First-principles data

Formula	Case	Functional	Remark	Final-state energy E<sub>FS</sub> measured from the neutral passivated site and gas-phase HCl at infinite separation [eV]
germanium dangling bond with two Ge neighbors and one O neighbor, near the interface between Ge(001) and GeO<sub>2</sub>	0.9 Å into the Ge from interface 1, total charge 0, reaction: among the atoms of Ge-H + HCl, a step that breaks Ge-H and O-H and forms Ge-Cl and H-H	r2SCAN	one path at one site in one model; the products have a lower arrangement; not checked against measurements	1.31